formula	symmetry	method	calculated band gap [eV]
ScSbTe3	R3m	HSE06	0.9
cubic V6CrGe	Pm-3, No. 200	r²SCAN	0.0